r2SCAN+rVV10 shifted to the HSE06 gap predicts that Cs4Sn2Te7 in C2/c has a n(0) of 2.43, an ion-clamped dielectric constant of 5.90, a refractive index at a wavelength of 589 nm of 3.06, a long-wavelength birefringence of 0.278, a Δn at 589 nm of 0.524 and a direct absorption onset at α = 1 μm⁻¹ of 1.97 eV. r2SCAN shifted to the HSE06 gap predicts that Ag4CdSi2S7 in Cc has a n(0) of 2.39, an ion-clamped dielectric constant of 5.73, a refractive index at a wavelength of 589 nm of 2.53, a long-wavelength birefringence of 0.060, a Δn at 589 nm of 0.079 and a direct absorption onset at α = 1 μm⁻¹ of 2.77 eV. r2SCAN shifted to the HSE06 gap gives Pd3(AsO4)2 in P-1 a n(0) of 2.09, an ion-clamped dielectric constant of 4.38, a refractive index at a wavelength of 589 nm of 2.21, a long-wavelength birefringence of 0.310, a Δn at 589 nm of 0.386 and a direct absorption onset at α = 1 μm⁻¹ of 2.61 eV. r2SCAN+rVV10 shifted to the HSE06 gap predicts that TcH6F12 in R-3 has a n(0) of 1.56, an ion-clamped dielectric constant of 2.44, a refractive index at a wavelength of 589 nm of 1.55, a long-wavelength birefringence of 0.038, a Δn at 589 nm of 0.030 and a direct absorption onset at α = 1 μm⁻¹ of 2.05 eV. r2SCAN shifted to the HSE06 gap gives RbKHgF6 in P3m1 a n(0) of 1.80, an ion-clamped dielectric constant of 3.25, a refractive index at a wavelength of 589 nm of 1.96, a long-wavelength birefringence of 0.166, a Δn at 589 nm of 0.308 and a direct absorption onset at α = 1 μm⁻¹ of 2.51 eV. r2SCAN shifted to the HSE06 gap gives GdYO2Se in P3m1 a n(0) of 2.24, an ion-clamped dielectric constant of 5.04, a refractive index at a wavelength of 589 nm of 2.32, a long-wavelength birefringence of 0.039, a Δn at 589 nm of 0.041 and an Abbe number (νd) of 24. r2SCAN+U shifted to the HSE06 gap predicts that MnSn2SbO8 in Cmmm has a n(0) of 2.00, an ion-clamped dielectric constant of 4.00, a refractive index at a wavelength of 589 nm of 2.05, a long-wavelength birefringence of 0.092, a Δn at 589 nm of 0.106 and a direct absorption onset at α = 1 μm⁻¹ of 3.91 eV. r2SCAN shifted to the HSE06 gap predicts that Sr(N3)Br in P2_1/m has a n(0) of 1.90, an ion-clamped dielectric constant of 3.61, a refractive index at a wavelength of 589 nm of 1.94, a long-wavelength birefringence of 0.556, a Δn at 589 nm of 0.611 and an Abbe number (νd) of 29. r2SCAN+rVV10 shifted to the HSE06 gap predicts that C8HCsN4O2 in P-1 has a n(0) of 1.90, an ion-clamped dielectric constant of 3.61, a refractive index at a wavelength of 589 nm of 2.15, a long-wavelength birefringence of 0.697, a Δn at 589 nm of 1.194 and a direct absorption onset at α = 1 μm⁻¹ of 2.46 eV. r2SCAN+rVV10 shifted to the HSE06 gap predicts that SrBSe3 in P2_1/c has a n(0) of 2.57, an ion-clamped dielectric constant of 6.63, a refractive index at a wavelength of 589 nm of 3.30, a long-wavelength birefringence of 0.634, a Δn at 589 nm of 1.878 and a direct absorption onset at α = 1 μm⁻¹ of 2.00 eV. r2SCAN shifted to the HSE06 gap gives Yb2P2O7 in C2/m a n(0) of 1.79, an ion-clamped dielectric constant of 3.21, a refractive index at a wavelength of 589 nm of 1.89, a long-wavelength birefringence of 0.024, a Δn at 589 nm of 0.028 and a direct absorption onset at α = 1 μm⁻¹ of 2.58 eV. r2SCAN shifted to the HSE06 gap predicts that RbSc3F10 in Pmma has a n(0) of 1.49, an ion-clamped dielectric constant of 2.22, a refractive index at a wavelength of 589 nm of 1.50, a long-wavelength birefringence of 0.025, a Δn at 589 nm of 0.026 and an Abbe number (νd) of 82.